Calculated properties

At the r²SCAN+rVV10 level, a 6-atom cobalt cluster adsorbed on the α-cristobalite SiO2(101) surface bearing 2.4 trimethylsiloxy and 2.4 OH groups per nm² (lowest form found, unreacted with the surface) (remark: this method missed its lab check; may include a change of the surface itself; an atom lies within the surface; rests on an intact structure that is metastable against reacting with the surface) shows a binding energy per atom against free atoms (positive if bound) of 2.62 eV, an energy to split into adsorbed clusters of 4 and 2 atoms of 2.91 eV and an energy to split into adsorbed clusters of 3 and 3 atoms of 3.53 eV.